Computed values

near-interface interstitial H atom in the Al2O3-on-GaN(0001) stack, N-face (000-1) GaN/amorphous Al2O3 interface 2, 4.6 Å on the a-Al2O3 side, bonded to 1 O in charge state +1, to 1 Al in charge state -1; TASK (remark: one site in one model; a metastable level in HSE06; the same calculation in HSE06 missed its lab check); trap energy ET − EV for the 0/-1 transition, with respect to the GaN valence band 0.34 eV
Ga dangling bond (backed by three N) with added OH near the interface of SiO2 on the polar faces of GaN, 0.7 Å deep in GaN, interface 1, Ga-face (0001) GaN/SiO2; DFT-r2SCAN (remark: one site in one model; a metastable level in HSE06; a lower structure may be missing; the passivant also bonds to other atoms; the defect moves or rebonds away from this site; the same calculation in HSE06 missed its lab check); trap energy ET − EV for the +1/0 transition, with respect to the GaN valence band 1.08 eV
interstitial H near the interface of Si3N4 on the polar faces of GaN, 0.0 Å into the amorphous Si3N4 from interface 2, the N face, (000-1), of GaN against Si3N4, bonded to 1 N at charge +1, bonded to 1 N at charge -1; HISS (remark: one site in one model; a metastable level in HSE06; the defect moves or rebonds away from this site; the H stays a proton, with its electrons on the stack's own atoms; the same calculation in HSE06 missed its lab check); trap energy ET − EV for the +1/0 transition, with respect to the GaN valence band 3.65 eV
an N vacancy near the interface of pseudomorphic Al0.25Ga0.75N on GaN(0001), 3.6 Å into the GaN from interface 2, the N face, (000-1), of GaN against Al0.25Ga0.75N, at a site bonded to 4 Ga; DFT-HSE06 (remark: one site in one model; a metastable level; this method missed its lab check); trap energy ET − EV for the +3/+2 transition, with respect to the GaN valence band 0.53 eV; conduction band minimum of GaN minus the (+3/+2) charge transition level 2.68 eV; trap energy ET − EV for the +3/+2 transition, with respect to the Al0.25Ga0.75N valence band 0.71 eV; conduction band minimum of Al0.25Ga0.75N minus the (+3/+2) charge transition level 3.01 eV; trap energy ET − EV for the +2/+1 transition, with respect to the GaN valence band 0.42 eV; conduction band minimum of GaN minus the (+2/+1) charge transition level 2.79 eV